DFT results

crystal, case, method, remark, "O 1s BE (vs. E_vac of the adsorbate-free surface, one-point calibration to experiment) [eV]", O 1s BE shift from the substrate signal [eV]
amorphous SiO2 with 4.1 OH groups/nm², "O atom (in a molecule with no bond to the surface; bonded to C; accepting 2 H bonds from O) of intact adsorbed butanal, θ = 0.69 nm⁻²", PBEsol ΔSCF on r2SCAN+rVV10 geometries, "its lab check passed, but had no case like this; one small patch, and a learned potential made the glass; the surface is metastable, as it has a lower form; at best metastable, as a reacted form is lower", 538.69, 0.53
bare amorphous Al2O3, "surface O atom (bonded to 2 Al; 3.7 Å below the adsorbate-free surface's top heavy atom) beside reacted HF (split into F (on Al) and H (on O)), coverage 0.90 per nm²", PBEsol ΔSCF on r2SCAN+rVV10 geometries, "its lab check passed, but had no case like this; one small patch, and a learned potential made the glass; other products may be lower", 535.64, -1.25
"hydroxylated monoclinic HfO2(-111) surface (2.3 terminal OH/nm², 2.3 bridging OH/nm²)", "O atom (in C9H21HfO3; bonded to C and Hf) of the adsorbed product of the step O-H* + Hf(OiPr)4 → O-Hf(OiPr)3* + iPrOH, θ = 0.76 nm⁻²", HSE06 ΔSCF on r2SCAN+rVV10 geometries, "its lab check passed, but had no case like this; the product may have lower forms", 536.33, 1.13